Ga5NP3As (Imm2) was studied in PBEsol, where its electron effective mass equals 0.07 mₑ.
PbLaKSeTe2 (Cmcm) was studied in HSE06, where its theoretical bandgap energy equals 1.31 eV.
AgBi3S6 (P-1) (-0.8% uniaxial strain along [010]) was studied in PET-OMat-S (machine-learned potential), where its average volume per atom equals 25.3 Å3/atom.
Within r2SCAN+rVV10, AuTlBr4 (No. 12) (remark: doubtful) is found to have a mh* (harmonic average over directions) of 1.206 mₑ.